[DFT-PBEsol] spinel CaY2S4: calculated minimum vertical band gap = 2.367 eV
[HSE06@PBE] Ga5InP6 (Cm, #8): calculated minimum vertical band gap = 1.976 eV
[DFT-PBE] ScLaSi2O7 (C2, #5), at 12 GPa: calculated minimum vertical band gap = 5.234 eV
[DFT (LDA)] Ti2N2O (Cmc2_1, #36): calculated minimum vertical band gap = 2.071 eV
[optB88-vdW] NbTaK2O6 (P4mm, #99), -0.75% uniaxial strain along [100]: calculated minimum vertical band gap = 2.347 eV
[GW (G₀W₀@PBE)] MoSTe (R3m, #160), -0.8% biaxial strain in the (0001) plane: calculated minimum vertical band gap = 1.736 eV
[PBE0] TiSiO4 (F-43m, #216): calculated minimum vertical band gap = 6.746 eV
[GLLB-SC] Ta2LiAgO6 (Cmmm, #65), at 4 GPa: calculated minimum vertical band gap = 3.858 eV